Simulation summary

compound	symmetry	system	functional	remark	result
reaction Ru(C2H5)Cp(CO)2* → Ru(C2H4)Cp(CO)2* + H* on Ru(0001) precovered with 10.1 O per nm²	-	supercell area of 1.59 nm²	r2SCAN+rVV10//rev-vdW-DF2	the same calculation in rev-vdW-DF2 missed its lab check on clean surfaces' barriers; it binds differently on the clean surface	difference in gas-referenced transition-state energy between the covered and clean surfaces (covered − clean) 2.01 eV
Bi$_{3}$Sr$_{4}$	I$\bar{4}$3d, cubic	relaxed using the r2SCAN functional	r2SCAN + Boltzmann transport with a constant mean free path	this method missed its lab check; without dispersion, so weakly bound layers or chains may lie too far apart	ordinary Hall effect (OHE) coefficient at 295 K (weak field, negative for electrons) 16.3 ×10⁻¹⁰ m³/C
sinoite (Si$_{2}$N$_{2}$O)	-	cobalt replacing silicon (CoSi), charge-state-specific ground-state geometry	HSE06	the supercell may bias an open shell's anisotropy; not checked against measurements	Fermi level above E$_{V}$ at which the stable charge state changes between 0 and -1, for a hydrostatic volume change of -1.5% 1.342 eV; Fermi level above E$_{V}$ at which the stable charge state changes between 0 and -1, for a hydrostatic volume change of +1.5% 1.251 eV; (0/-1) charge transition level above the VBM at -2% biaxial strain in the (001) plane 1.437 eV; (0/-1) charge transition level above the VBM at +2% biaxial strain in the (001) plane 1.193 eV; ε(0/-1) − E$_{VBM}$ under [100] uniaxial stress at -1% strain 1.336 eV; ε(0/-1) − E$_{VBM}$ under [100] uniaxial stress at +1% strain 1.250 eV
gas-phase ion-pair formation e⁻ + GeMe3(acac) → GeMe2(acac)⁺ + CH3⁻ + e⁻	-	acac: acetylacetonato	ωB97M-V//ωB97X-D3(BJ)	not checked against measurements	E$_{th}$ (thermochemical, 0 K) 7.53 eV
N dangling bond bonded to two Si, close to the interface of Si$_{3}$N$_{4}$ on polar Al$_{0.25}$Ga$_{0.75}$N faces	-	4.8 Å into the amorphous Si3N4 from interface 2, the N face, (000-1), of Al0.25Ga0.75N against Si3N4, total charge 0, reaction: N• + H2 → N-H + H	HISS	one path at one site in one model; not checked against measurements	forward activation energy 0.17 eV; reverse energy barrier 0.62 eV; energy difference between final and initial states, E$_{f}$ − E$_{i}$ -0.45 eV
one additional N atom incorporated in an amorphous Ta$_{2}$N matrix	-	averaged over cells, excluding ZPE	PBEsol on rescaled r2SCAN geometries	not checked against measurements; exchange with the host's own atoms wasn't searched, and may be easier; for H in metallic glasses such barriers are mostly above the measured ones; a learned potential made the glass	E$_{a}$ for permeation from N$_{2}$(g) per atom -0.38 eV; energy barrier to diffusion E$_{diff}$ 2.11 eV
amorphous SiO$_{2}$ with 4.1 OH/nm²	-	full inhibitor layer of pyrrole (bound by pyrrole + OH* → C4H4N* + H2O), 1.45 nm² periodic slab, molecular surface concentration 2.8 nm⁻²	r2SCAN+rVV10	one patch of a glass that a learned potential made; the full layer is unfavourable at 200 °C and 100 Pa; the slab has a lower form; this layer may not form	average length of the N–Si bonds anchoring the molecules to the surface 1.72 Å; mean Bader (QTAIM) charge of a molecule's largest adsorbed fragment -0.80 e; change in cell dipole moment relative to the uninhibited surface, positive with the positive end outward 0.01 e Å
thermal ALD of IrAl on Al/Ir-terminated IrAl(110) using IrF$_{6}$ and then AlH(CH$_{3}$)$_{2}$	-	doses: 10 Pa for 2 s then 100 Pa for 10 s, with 5 s purges	a mean-field microkinetic model on optB88-vdW//rev-vdW-DF2 (worse than guessing on published processes)	this model missed its lab check; some by-products' volatility is assumed; saturation is unsure, as dense layers rebuild the surface; no growth of IrAl, with solid C favoured; that may be false, as this functional puts deposition too far uphill; a gap in growth may be false, as a full layer can jam in the model	net Al growth per cycle at 100 °C 0.00 atoms/nm²; net Ir growth per cycle at 100 °C 0.0056 atoms/nm²
a-InGaZnO$_{4}$	-	O atom (bonded to 3 Ga; 2.73 Å from the defect) at an O vacancy (charge 0; the missing O was bonded to 1 In, 2 Ga and 1 Zn; nearest metals In at 1.6 Å, Zn at 2.0 Å, Ga at 2.3 Å, Ga at 2.5 Å and Ga at 2.8 Å)	r²SCAN	such values missed their lab check; a learned potential made the glass	C_Q(¹⁷O) 5.63 MHz; electric field gradient asymmetry parameter 0.23
the gas-phase reaction CH2CHOH → CH2CO + H2	-	-	transition-state theory on ωB97M(2)//PBE0-D3(BJ) with Lindemann falloff	the same calculation in ωB97M-V missed its lab check on main-group rates	log10 k(T, p) in s⁻¹ for T = 300 °C, p = 100 Pa, bath gas N$_{2}$ -19.1
oxidative attack of aqueous HO$_{2}$⁻ on the Ge–Si bond of the Ge(SiH$_{3}$)(OH)$_{2}$–SiH$_{3}$ cluster model of SiGe	-	6 more waters included explicitly, 1 mol dm⁻³ etchant, oxidation proceeds stepwise	B3LYP-D4/C-PCM	this method missed its lab check; ωB97M-V's barriers for Ge and SiGe are far above those from measured etch rates	free energy difference at 25 °C between the two points that fix the ωB97M-V barrier (upper minus lower) 18.4 kJ mol⁻¹
gaseous InCl(OH)	-	name: chloro(hydroxo)indium	ωB97M-V without VV10//ωB97X-D3(BJ)	not checked against measurements	orientationally averaged static electronic polarizability 9.15 Å³
neutral Cr atom interacting with a neutral Co atom in vacuum	-	lowest-energy state found, with respect to the isolated atoms	scalar-relativistic r2SCAN	not checked against measurements	interatomic potential at 0.5 Å 1092.6 eV; interatomic potential at 0.6 Å 551.9 eV; interatomic potential at 0.7 Å 297.4 eV
amorphous multicomponent oxide with In, Ga and Zn cations in a mole ratio of 2:1:1	-	Zn atom (bonded to 4 O; 3.96 Å from the defect) at an O vacancy (charge +2; the missing O was bonded to 4 In; nearest metals In at 2.1 Å, In at 2.2 Å, In at 2.6 Å, In at 2.9 Å and In at 3.5 Å)	LAK on r2SCAN geometries	such values missed their lab check; a learned potential made the glass; the sign means little, as η is near 1	⁶⁷Zn NMR quadrupolar coupling parameter C_Q -16.4 MHz
loss of one F atom from adsorbed CH$_{3}$F to the Mo(321) surface, leaving CH$_{3}$* and F*	-	-	optB88-vdW//rev-vdW-DF2	the same calculation in rev-vdW-DF2 missed its lab check	forward activation barrier from the adsorbed reactant 0.41 eV; transition-state energy relative to the gas-phase reactant -0.13 eV
an adlayer of C2H4 on Si-terminated IrSi(011) (axes b < a < c)	-	1.57 nm² cell	RPBE//rev-vdW-DF2	not checked against measurements; lies above a mixture of thinner and denser layers in rev-vdW-DF2	mean adsorption energy per adsorbate at 1.9 per nm² (negative values mean binding) -0.48 eV; mean adsorption energy per adsorbate at 2.5 per nm² (negative values mean binding) -0.49 eV; mean adsorption energy per adsorbate at 3.8 per nm² (negative values mean binding) -0.47 eV